- cubic praseodymium dihydride (110) on cubic calcium sulfide (100), lattice match 2: r2SCAN+rVV10 shortest distance across 2.45 Å, interface dipole -0.270 eV